Computed values

We ran SevenNet-0 (machine-learned potential) on Nb3Rh2Pt in P4/mmm and found that its bulk modulus K is 229 GPa.

We ran PET-MAD-S 1.6 (machine-learned potential) on Ga₅InN₃As₃ in P3m1, no. 156 and found that its bulk modulus K is 94 GPa.

We ran PET-OMAD-S (machine-learned potential) on Nb₂O₅ in C2/m, no. 12 (remark: doubtful: a label or description may not fit the structure that was computed) and found that its bulk modulus K is 59 GPa.

We ran MACE-MPA-0+D3(BJ) (machine-learned potential) on YPSe₄ in P1̄, no. 2 and found that its bulk modulus K is 22 GPa.

When InScN₂ in P4mm, no. 99 is calculated with PET-OMat-S (machine-learned potential), the bulk modulus K is 177 GPa.

We ran PET-OMat-S (machine-learned potential) on Mg₃SrSi₂ in Pn3̄m, no. 224 and found that its bulk modulus K is 45 GPa.

When Cu₂GeS₃ in Cmc2₁, no. 36 is calculated with DFT-PBEsol, the bulk modulus K is 86 GPa.

We ran HISS on Cu4Si in I4/m and found that its bulk modulus K is 141 GPa.

When ZnHg₂MgCd₂S₆ in Cm, no. 8 is calculated with DFT-PBEsol, the bulk modulus K is 62 GPa.

When TiZrNb₂N₄ in P3m1, no. 156 is calculated with DFT-PBEsol, the bulk modulus K is 305 GPa.

We ran DFT-PBEsol on NbCuSn in P63/mmc and found that its bulk modulus K is 155 GPa.

We ran DFT-PBEsol on Rb₃ClI₂ in P3̄m1, no. 164 and found that its bulk modulus K is 12 GPa.

We ran DFT-PBEsol on CuGePTe in R3m, no. 160 and found that its bulk modulus K is 68 GPa.

We ran PET-OMat-S (machine-learned potential) on InZrTi in P6₃/mmc, no. 194 and found that its bulk modulus K is 97 GPa.

When W4Ru in I4/m is calculated with PET-OMAD-S (machine-learned potential), the bulk modulus K is 301 GPa.

When Rb2YbCl4 in I4/mmm is calculated with DFT-PBEsol, the bulk modulus K is 21 GPa.